DFT results

formula, case, functional, remark, "standard deviation of the whole ESR pattern from In, Ga and H hyperfine splittings [mT]", "standard deviation of the whole ESR pattern from In, Ga and H hyperfine splittings (without the nucleus that adds most) [mT]", participation ratio of the spin (as a share of a cell of about 170 atoms)
underdense amorphous InGaZnO₄ of density 5.24 g/cm³, "O vacancy holding two H (charge +1; as one H on metal and a hydroxyl; the missing O was bonded to 1 In, 1 Ga and 1 Zn; nearest metals Ga at 1.7 Å, Zn at 2.0 Å, Zn at 2.9 Å, In at 3.0 Å and In at 3.6 Å)", r²SCAN, not checked against measurements; a learned potential made the glass, 510.2, 50.4, 0.039